Task: estimate the PBE0-D3(BJ) result for gaseous SiH3OCH(CH3)2.
Answer: permanent electric dipole moment 1.23 D, HOMO energy -8.05 eV, computed frontier orbital energy gap 7.85 eV, zero-point energy 324.0 kJ mol⁻¹ and S°(298 K) 358 J/(mol K)

Q: What does scalar-relativistic r2SCAN give for the Li–Ga pair (neutral atoms, isolated) (lowest electronic state found, positive when Ga carries the partial positive charge)?
A: The electric dipole moment μ(r = 0.07 Å) is -1.09 D, the electric dipole moment μ(r = 0.1 Å) is -0.95 D, the electric dipole moment μ(r = 0.125 Å) is -0.81 D, the electric dipole moment μ(r = 0.15 Å) is -0.76 D, the electric dipole moment μ(r = 0.2 Å) is -0.90 D and the electric dipole moment μ(r = 0.25 Å) is -1.14 D.

Q: What does PBE0-D3(BJ) give for gaseous [Zn(tBu)2]2?
A: The permanent dipole moment is 0.00 D, the HOMO level is -6.08 eV, the computed E_LUMO − E_HOMO is 5.31 eV, the ZPE is 1266.0 kJ mol⁻¹, the S°(298 K) is 728 J/(mol K) and the ω of the strongest IR band (harmonic) is 2984 cm^-1.

Q: What does ωB97X-D3(BJ) give for gaseous Pt(cyclo[C(CH2)CHCHCHCH])(CH3)3?
A: The permanent dipole moment is 1.18 D.